Simulation summary

Fe60Ta8B32 metallic glass (at.%) / DFT (r2SCAN) (remark: a learned potential made the glass; the density missed its lab check) / mean coordination by solid-angle shells 11.735 / mean bond length by solid-angle shells 2.428 Å
Co63Zr12B25 metallic glass (at.%) / DFT (r2SCAN) (remark: a learned potential made the glass; the density missed its lab check) / mean coordination by solid-angle shells 11.705 / mean bond length by solid-angle shells 2.462 Å
Fe70Mo12B18 metallic glass (at.%) / DFT (r2SCAN) (remark: a learned potential made the glass; the density missed its lab check) / mean coordination by solid-angle shells 12.355 / mean bond length by solid-angle shells 2.521 Å
Fe61Ti10B29 metallic glass (at.%) / DFT (r2SCAN) (remark: a learned potential made the glass; the density missed its lab check) / mean coordination by solid-angle shells 11.820 / mean bond length by solid-angle shells 2.446 Å
amorphous Co79Hf15Mo6 / DFT (r2SCAN) (remark: a learned potential made the glass; the density missed its lab check) / mean coordination by solid-angle shells 12.525 / mean bond length by solid-angle shells 2.62 Å
Zr47Cu30Ni23 metallic glass (at.%) / DFT (r2SCAN) (remark: a learned potential made the glass; the density missed its lab check) / mean coordination by solid-angle shells 11.997 / mean bond length by solid-angle shells 2.867 Å
Co48Fe31Zr6B15 metallic glass (at.%) / DFT (r2SCAN) (remark: a learned potential made the glass; the density missed its lab check) / mean coordination by solid-angle shells 12.185 / mean bond length by solid-angle shells 2.506 Å
Zr52Ti21B27 metallic glass (at.%) / DFT (r2SCAN) (remark: a learned potential made the glass; the density missed its lab check) / mean coordination by solid-angle shells 11.547 / mean bond length by solid-angle shells 2.882 Å
Fe74Zr17C9 metallic glass (at.%) / DFT (r2SCAN) (remark: a learned potential made the glass) / mean coordination by solid-angle shells 11.860 / mean bond length by solid-angle shells 2.654 Å
Ti40Co31Zr16B13 metallic glass (at.%) / DFT (r2SCAN) (remark: a learned potential made the glass; the density missed its lab check) / mean coordination by solid-angle shells 12.110 / mean bond length by solid-angle shells 2.724 Å
Fe58Zr11Mo5B26 metallic glass (at.%) / DFT (r2SCAN) (remark: a learned potential made the glass; the density missed its lab check) / mean coordination by solid-angle shells 11.560 / mean bond length by solid-angle shells 2.518 Å
Fe71Zr15Co14 metallic glass (at.%) / DFT (r2SCAN) (remark: a learned potential made the glass; the density missed its lab check) / mean coordination by solid-angle shells 12.480 / mean bond length by solid-angle shells 2.668 Å
Mg56Cu23P21 metallic glass (at.%) / DFT (r2SCAN) (remark: a learned potential made the glass; the density missed its lab check) / mean coordination by solid-angle shells 10.607 / mean bond length by solid-angle shells 2.869 Å
amorphous Fe46Ni38Hf16 / DFT (r2SCAN) (remark: a learned potential made the glass; the density missed its lab check) / mean coordination by solid-angle shells 12.375 / mean bond length by solid-angle shells 2.635 Å
Fe66Co20Y14 metallic glass (at.%) / DFT (r2SCAN) (remark: a learned potential made the glass; the density missed its lab check) / mean coordination by solid-angle shells 12.330 / mean bond length by solid-angle shells 2.713 Å
Fe48Y19Co17Ga16 metallic glass (at.%) / DFT (r2SCAN) (remark: a learned potential made the glass; the density missed its lab check) / mean coordination by solid-angle shells 12.005 / mean bond length by solid-angle shells 2.782 Å
Fe56Y21B23 metallic glass (at.%) / DFT (r2SCAN) (remark: a learned potential made the glass; the density missed its lab check) / mean coordination by solid-angle shells 11.270 / mean bond length by solid-angle shells 2.655 Å
Co60Zr12Mo8Si20 metallic glass (at.%) / DFT (r2SCAN) (remark: a learned potential made the glass; the density missed its lab check) / mean coordination by solid-angle shells 12.190 / mean bond length by solid-angle shells 2.611 Å
amorphous Cu31Zr27Zn26Si16 / DFT (r2SCAN) (remark: a learned potential made the glass; the density missed its lab check) / mean coordination by solid-angle shells 11.730 / mean bond length by solid-angle shells 2.787 Å
amorphous Co50Ni22Nb14Si14 / DFT (r2SCAN) (remark: a learned potential made the glass; the density missed its lab check) / mean coordination by solid-angle shells 12.335 / mean bond length by solid-angle shells 2.566 Å
Co64Zr17Fe7B12 metallic glass (at.%) / DFT (r2SCAN) (remark: a learned potential made the glass; the density missed its lab check) / mean coordination by solid-angle shells 12.025 / mean bond length by solid-angle shells 2.576 Å
Fe81Ta6Si7B6 metallic glass (at.%) / DFT (r2SCAN) (remark: a learned potential made the glass; the density missed its lab check) / mean coordination by solid-angle shells 12.400 / mean bond length by solid-angle shells 2.577 Å
Ni71Ti12Zr5B12 metallic glass (at.%) / DFT (r2SCAN) (remark: a learned potential made the glass; the density missed its lab check) / mean coordination by solid-angle shells 11.950 / mean bond length by solid-angle shells 2.49 Å
amorphous W37Al24B21Hf18 / DFT (r2SCAN) (remark: a learned potential made the glass; the density missed its lab check) / mean coordination by solid-angle shells 11.673 / mean bond length by solid-angle shells 2.747 Å